We ran r2SCAN ΔSCF on a Cr dopant on a Ga site in beta-Ga2O3 (charge +3, on the Ga site with 4 O at 1.84 to 1.87 Å, atom: Ga with 6 O at 1.88 to 2.37 Å, 3.6 Å from the defect) (remark: such values missed their lab check, which had only other elements) and found that its core-level Ga 2p binding-energy shift (relative to the same site in the perfect crystal) is 1.09 eV, its core-level Ga 2p binding-energy shift (relative to the mean over Ga's sites in the perfect crystal) is 1.04 eV, its initial-state part of the Ga 2p shift (relative to the same site in the perfect crystal) is 1.13 eV and its final-state (screening) part of the Ga 2p shift (relative to the same site in the perfect crystal) is -0.04 eV.